DFT results

Co2Fe3, (0001) film, about 8 Å thick ({111} on the underlying cubic axes), with Mn for the outermost Co
functional: DFT-PBE
work function: 3.7 eV

CdSrBa2Ge4Si in Cm
functional: BLYP
remark: doubtful: it includes the strain energy of another functional's geometry
energy of mixing from Sr3CdGe4Si and Ba3CdGe4Si in the Cm structure: 2.207 meV/atom

In3PAs2 in C2, (100)-oriented surface, 6.3 Å film
functional: SCAN
remark: doubtful: it includes the strain energy of another functional's geometry
surface energy: 0.7 J/m²

AgZr2 in I4/mmm, (001)-oriented surface, 11.9 Å film
functional: PET-MAD-S 1.6 (machine-learned potential)
surface energy: 2.5 J/m²